* PtCo₄Ir₃ (space group P4mm): MACE-MPA-0 (machine-learned potential) bulk modulus 270 GPa
* Mn2CrB6 (space group P6/mmm): MACE-MPA-0 (machine-learned potential) bulk modulus 238 GPa
* SiBi4Se7 (space group P-3m1): rVV10 bulk modulus 40 GPa
* Al₅NiPtRu₃ (space group P4mm): SevenNet-l3i5 (machine-learned potential) bulk modulus 182 GPa